Simulation summary

compound, space group, functional, result
monoclinic RaSrSiS4, "P21/m, monoclinic", r2SCAN+rVV10, m_h* (∥ b) 0.51 mₑ; m_h* (11° from c*) 4.9 mₑ; effective mass of holes at 11° to the a-axis 18 mₑ
tetragonal BaSc2Bi2, "I4/mmm, tetragonal", r2SCAN+rVV10, "volume dependence of the magnetic moment, ∂ln m/∂ln V 0.23; hydrostatic bulk modulus 39.9 GPa"
K2NpSbO6, Fm-3m, r²SCAN, average volume per atom 14.1 Å^3/atom
Ca2MgWN4, Pmn21, HSE06, "theoretical minimum vertical gap between the valence and conduction bands 3.83 eV; theoretical SOC-corrected band gap 3.68 eV; theoretical direct gap E_g,dir with spin-orbit coupling included 3.82 eV"